Calculated properties

HSE06+D3 run on Sr2TeI2 [P-3m1] finished: lattice constant a = 4.757 Å, lattice constant c = 11.01 Å, density = 4.286 g/cm³, mean distance to the nearest neighbour = 3.292 Å, shortest distance from Sr to its first shell of neighbours = 3.277 Å, longest distance from Sr to its first shell of neighbours = 3.353 Å
TPSSh run on Zn3NF3 [Pm-3m] finished: calculated band gap = 2.22 eV
GGA-PBEsol run on MnNi₃Ga₂ [P-3m1, No. 164], +1.5% biaxial strain in the (0001) plane finished: volume = 12.0 Å³/atom
r2SCAN+rVV10 run on GeHgSe2 [R3m] finished: formation energy = -0.05 eV/atom